DFT results

When Zn₂NiB₂F₁₄ (space group #147) is calculated with r2SCAN+rVV10, the V/N is 11.2 Å^3/atom. We ran r2SCAN+rVV10 on Be₆NaBr₁₃ (space group #148) and found that its crystal density is 3.52 g/cm^3, its signed distance to the hull of all other phases (positive above) is 89 meV atom⁻¹ and its cohesive energy is 3.30 eV atom⁻¹. When MnPO₄ (space group #15) is calculated with harmonic phonons (r2SCAN+U, with PBEsol+U's Born charges), the lowest q = 0 optical phonon wavenumber at the r2SCAN+U level (negative for an unstable mode) is 145 cm⁻¹, the highest Γ-point phonon frequency without LO-TO splitting (r2SCAN+U) is 1134 cm⁻¹, the minimum phonon frequency over cell-doubling q-points calculated with r2SCAN+U (negative values indicate imaginary modes) is 88 cm⁻¹, the r2SCAN+U most negative phonon frequency (0 if no imaginary modes) is 0 cm⁻¹, the phonon ω_max (r2SCAN+U) is 1156 cm⁻¹ and the r²SCAN+U mean phonon frequency ⟨ω⟩ is 499 cm⁻¹. When a (021)-oriented AuCa₃ surface (space group #62) is calculated with r2SCAN meta-GGA, the surface energy γ is 0.59 J/m². When a (101)-oriented C₂O₇S surface (space group #5) is calculated with r2SCAN+rVV10, the surface energy γ is 0.11 J/m². We ran r2SCAN meta-GGA on a (100)-oriented Ti₄O surface (space group #47) and found that its surface energy γ is 2.08 J/m². When Ta₂Sr₂Rb₃Cs₂O₈F₃ (space group #5) is calculated with HSE06 hybrid DFT, the computed band gap Eg is 5.08 eV. We ran r2SCAN+rVV10 on MoRbO₃ (space group #221) and found that its crystal density is 6.16 g/cm^3, its cohesive energy is 5.27 eV atom⁻¹ and its N(EF) is 0.22 per eV per atom.